Computed values

yttrium copper gallium silicide (YCu2GaSi) [#107]; r²SCAN; nearest neighbours (Cu–Si) 2.35 Å; nearest neighbours (Ga–Si) 2.42 Å; nearest neighbours (Y–Si) 3.09 Å
BiCl [C2/m]; r2SCAN+rVV10; nearest neighbours (Bi–Cl) 2.77 Å; nearest neighbours (Bi–Bi) 3.00 Å